Compound, Space group, Functional, Transverse speed of sound in a polycrystal [km/s], Elastic Debye temperature [K]
Nb3Ta5Sc, Imm2, PET-OMAD-S (machine-learned potential), 1.263, 163.0